Computed values

Task: estimate the rev-vdW-DF2 result for AlAsSiS in P3m1.
Answer: compression modulus 34 GPa

Task: estimate the HSE06 result for YAu2In in #225 (at the lattice parameters of ZrAu2In).
Answer: density of states within about 0.2 eV of the Fermi energy 0.318 states/eV per atom

Q: What does r²SCAN give for TaNb5AsBi5 in Imm2?
A: The average volume per atom is 22.1 A^3/atom.

Q: What does HSE06 give for ScRuZn2 in I4/mmm?
A: The density of states within about 0.2 eV of the Fermi energy is 0.275 states/eV per atom and the average electron speed at the Fermi level is 7.669 10⁵ m/s.

Q: What does GFN1-xTB (tight binding) give for eta-Ti3N2 (20 GPa)?
A: The average volume per atom is 10.0 A^3/atom.

Q: What does SOGGA give for Lu6TeS12 in #148 (remark: doubtful)?
A: The density of states within about 0.4 eV of the Fermi energy is 0.268 states/eV per atom.

Q: What does PET-MAD-S 1.6 (machine-learned potential) give for GaBAsSb in #156?
A: The elastic tensor component C44 is 42.72 GPa, the polycrystalline Poisson's ratio ν (Hill average) is 0.242, the theoretical Vickers hardness (Hv, empirical model) is 7.083 GPa, the longitudinal sound velocity vl (polycrystalline) is 4.963 km s⁻¹, the transverse wave speed cT in a polycrystalline solid is 2.894 km s⁻¹ and the elastic Debye temperature θD is 348.9 K.

Task: estimate the LDA result for ScPt6Zn in P4/mmm.
Answer: average volume per atom 14.7 A^3/atom